Sc2O2(SeO3) in No. 14, (21-1) surface, terminated by OSe (out of Sc2OSe) over O, half a plane of O, half a plane of O, O, 2 O, O, 2 Sc (out of Sc2OSe) and Sc2OSe
functional: DFT-r2SCAN
surface energy: 0.78 J/m²

MoP2 (molybdenum diphosphide) in No. 36, (100) surface, terminated by MoP2 over MoP2
functional: DFT-r2SCAN
surface energy: 2.43 J/m²

Ba3InCl3F6 in No. 176, (31-40) surface, terminated by 2 Cl over BaCl (out of BaClF6), 2 F (out of BaClF6), Ba, Ba, In, 2 Cl, BaClF4 (out of BaClF6), 6 F (out of BaClF6) and Ba
functional: DFT-r2SCAN
surface energy: 0.34 J/m²

Hf2NiP in No. 11, (001) surface, terminated by Hf over P
functional: DFT-r2SCAN
surface energy: 2.52 J/m²

MgRu2O6 in No. 136, (101) surface, terminated by O over RuO
functional: DFT-r2SCAN
surface energy: 1.35 J/m²

UPdGa in No. 189, (10-10) surface, terminated by half a plane of UPdGa over Ga
functional: DFT-r2SCAN
surface energy: 1.57 J/m²

Co2V2O5(SeO3)2 in No. 11, (001) surface, terminated by 2 O over Se
functional: r2SCAN+U
surface energy: 0.16 J/m²

Al8Si in I4/mmm, (100) surface, ending in half a plane of Al2Si over 3 Al
functional: DFT-r2SCAN
surface energy: 1.04 J/m²

CrN (chromium nitride) in No. 71, (211) surface, terminated by N over Cr
functional: DFT-r2SCAN
surface energy: 2.65 J/m²

Fe8N in No. 139, (001) surface, terminated by half a plane of Fe over Fe
functional: DFT-r2SCAN
surface energy: 2.43 J/m²

NbVO5 in No. 62, (101) surface, terminated by O over 2 O and V
functional: DFT-r2SCAN
surface energy: 0.87 J/m²

Ba5Ru2O9(O2) in C2/c, (010) surface, ending in Ba (out of Ba3Ru2) over O, 4 O, Ba2Ru2 (out of Ba3Ru2) and 2 O
functional: DFT-r2SCAN
surface energy: 0.79 J/m²